Simulation summary

Calculations on the neutral titanium vacancy in Hf2Ti2C3N (R-3m, No. 166) (32-atom cell, from the pure elements) with r2SCAN+rVV10 (remark: doubtful: it includes the strain energy of another functional's geometry) yield an E_f of 9.24 eV.
Calculations on the (11-20) surface of ReRu (R-3m) (8.1 Å film) with PBEsol yield a density of states within about 0.2 eV of the Fermi energy of 1.017 states/eV per atom.
Calculations on CoWP (Pnma, No. 62) with RPBE yield a density of states within about 0.4 eV of the Fermi energy of 0.631 states/eV per atom.
With PBE, we obtain for the (11-20) surface of GaAl3Sb4 (R3m) (6.6 Å film) an average nearest-neighbor distance of 2.690 Å, a vertical distance between the film's topmost and bottommost nuclei of 4.934 Å and a smallest interatomic separation of 2.676 Å.
Calculations on GeSi3 (P3m1, No. 156) with r2SCAN yield a bulk modulus B of 91 GPa.
With rev-vdW-DF2, we obtain for Ge2PBr (Pmn21, No. 31) an atomic volume of 23.4 Å³/atom.
Calculations on the (010) Hf3ZrCN surface (Amm2, No. 38) (15.1 Å film) with PET-OMat-S (machine-learned potential) yield an E_surf of 1.72 J/m2.
With PBE, we obtain for the neutral arsenic vacancy (site 2 of 2) in Al2PAs (P3m1, No. 156) (32-atom cell) an average outward breathing displacement of the defect's nearest neighbours of -0.180 Å and a maximum displacement of a host atom from its unrelaxed position of 0.190 Å.
Calculations on the (11-20) TiAs surface (P63/mmc, No. 194) (9.1 Å film) with r2SCAN+rVV10 yield a density of states within about 0.2 eV of the Fermi energy of 0.740 states/eV per atom.
Calculations on BiSeI (Pnma) with MS2 yield an electron effective mass m* of 0.31 m0.
Calculations on the (100) Cu2TlTe2 surface (I4/mmm, No. 139) (3.9 Å film) with r2SCAN yield a density of states within about 0.2 eV of the Fermi energy of 0.435 states/eV per atom.
With MACE-MPA-0 (machine-learned potential), we obtain for GdCo3Ni2 (Cmmm, No. 65) (remark: not the ground state) a ΔE_f of -0.15 eV per atom.
Calculations on the (110) theta-Al2O3 surface (8.6 Å film) with PBE yield an ionization energy of 6.42 eV.
With revPBE, we obtain for the neutral vanadium vacancy in Nb2VTiN4 (P-3m1, No. 164) (32-atom cell) a density of states within about 0.4 eV of the Fermi energy of 0.472 states/eV per atom, a spin polarisation in the vicinity of the Fermi level of 16.71 %, a net μ_spin per cell of 3.92 Bohr magnetons and a max. atomic spin moment m_s of 1.047 Bohr magnetons.
With PBE, we obtain for the (100) NbW surface (Cmmm, No. 65) (9.6 Å film) (remark: doubtful: it includes the strain energy of another functional's geometry) an E_surf of 3.33 J/m2.
Calculations on a two-dimensional crystal of CdHfCl6 (R3, No. 146) (2 layers) with PBE+D3(BJ) (remark: doubtful: the reference from which the result counts may be unsound) yield an ionization energy of 7.97 eV.